Computed values

Be<sub>2</sub>Mg<sub>2</sub>STe<sub>3</sub> (space group P-4m2, no. 115)
functional: LDA
theoretical lowest direct band-gap energy E<sub>dir</sub>: 1.936 eV

Si<sub>5</sub>C (space group Cm, no. 8)
functional: r2SCAN+SOC
near-Fermi-level density of states (DOS, window half-width ≈ 0.4 eV): 0.087 states/eV per atom

LaPtGe<sub>2</sub>Si (space group I4mm, no. 107)
functional: HSE06
near-Fermi-level density of states (DOS, window half-width ≈ 0.2 eV): 0.218 states/eV per atom

InAl3B2P6 (space group P3m1)
functional: N12
E<sub>f</sub>: -0.15 eV atom⁻¹